First-principles data

Crystal; Theory; Remark; Result
a single Pt adatom on Pt(111) with a quarter monolayer of N; r2SCAN+rVV10; "the program warned about an electronic state; the added element's arrangement is assumed"; "distance to the nearest N atom (at its lowest site) 1.88 Å; height above the clean surface's outermost atom (at its lowest site) 0.91 Å; Bader charge (at its lowest site) 0.29 e; magnitude of its Hirshfeld spin moment (at its lowest site) 0.00 μB"
B/ZrN(100) (single adatom, bare surface); r2SCAN+rVV10; the program warned about an electronic state; "distance to the nearest N atom (at its lowest site) 1.43 Å; height above the clean surface's outermost atom (at its lowest site) 1.17 Å; Bader charge (at its lowest site) -0.07 e; magnitude of its Hirshfeld spin moment (at its lowest site) 0.00 μB"
a single Mg adatom on bare AlN(10-10); r2SCAN+rVV10; -; "distance to the nearest N atom (at the easiest hop's saddle) 2.17 Å; height above the clean surface's outermost atom (at the easiest hop's saddle) 1.61 Å; Bader charge (at the easiest hop's saddle) 0.90 e; magnitude of its Hirshfeld spin moment (at the easiest hop's saddle) 0.11 μB"